Simulation summary

SevenNet-0 (machine-learned potential) run on rhombohedral NaBiO₃ in R3c, initial space group Cc finished: E − E(R3̄c) = -12.46 meV per atom
DFT (PBE) run on monoclinic CuNbO₃ in C2/m finished: E − E(R3̄c) = -53.32 meV per atom
DFT (r2SCAN) run on Sc2O3 in P-3m1 (remark: doubtful: it includes the strain energy of another functional's geometry) finished: E − E(R3̄c) = 91.35 meV per atom
RPBE run on rhombohedral LiNbO₃ in R3c, initial space group Cc (remark: doubtful: it includes the strain energy of another functional's geometry) finished: E − E(R3̄c) = -29.85 meV per atom
SevenNet-l3i5 (machine-learned potential) run on LaCuO3 in Pm-3m, started as Pm-3m finished: E − E(R3̄c) = 29.30 meV per atom
DFT (PBEsol) run on monoclinic LiBiO₃ in C2/m finished: E − E(R3̄c) = 25.02 meV per atom
DFT (r2SCAN) run on cubic CoF₃ in Pm3̄m (remark: doubtful: it includes the strain energy of another functional's geometry) finished: E − E(R3̄c) = 22.22 meV per atom
vdW-DF2 run on YTiO3 in P63/mmc (remark: doubtful: it includes the strain energy of another functional's geometry) finished: E − E(R3̄c) = -69.59 meV per atom
PET-MAD-S 1.6 (machine-learned potential) run on cubic InF₃ in Pm3̄m finished: E − E(R3̄c) = 26.42 meV per atom
PBE+D3 run on cubic LaAlO₃ in Pm3̄m finished: E − E(R3̄c) = 5.04 meV per atom
DFT (PBEsol) run on rhombohedral perovskite LaGaO₃, R3c starting geometry finished: E − E(R3̄c) = 0.00 meV per atom
GFN1-xTB (tight binding) run on CaIrO3-type Ga₂O₃ finished: E − E(R3̄c) = 236.2 meV per atom
PW91 run on orthorhombic YAlO₃ in Imma (remark: doubtful: it includes the strain energy of another functional's geometry) finished: E − E(R3̄c) = -2.55 meV per atom
PBE+D3(BJ) run on cubic LaGaSe₃ in Pm3̄m (remark: doubtful: it includes the strain energy of another functional's geometry) finished: E − E(R3̄c) = 223.6 meV per atom
revPBE+D3(BJ) run on Rh2O3(II)-type In₂O₃ (remark: doubtful: it includes the strain energy of another functional's geometry) finished: E − E(R3̄c) = 8.63 meV per atom
DFT (PBE) run on Al2O3 in R3m (remark: doubtful: it includes the strain energy of another functional's geometry) finished: E − E(R3̄c) = 98.74 meV per atom